First-principles data

Crystal	Case	Functional	Remark	Number of electrons transferred from the defect to the electrode (Bader)	Bader charge of the O atom [e]
interstitial O in a heterostructure of amorphous HfO2 between TaN(001) electrodes	6.6 Å from the electrode's outer plane at interface 1, in the amorphous HfO2, 8.0×10¹³ per cm²	LAK	one site in one model; the defect moves or rebonds away from this site	-0.49	-1.35